With HSE06@PBE, we obtain for chalcopyrite MgSiN2 (I-42d) (+1.2% biaxial strain in the (001) plane) a theoretical band gap of 4.85 eV. Experimentally, unstrained MgSiN2 (Pna21) has a band gap of 5.6 eV (X-ray emission and absorption). With PBEsol, we obtain for Au$_{3}$AsSSe$_{3}$ (Cm, #8) a theoretical band gap of 0.00 eV. Calculations on Mn$_{14}$VCo (P4/mmm, #123) with PBEsol yield an energy of formation of 0.01 eV/atom. Calculations on LaGaSe$_{2}$ (Cm, #8) with PET-OMat-S (machine-learned potential) yield a bulk modulus of 54 GPa.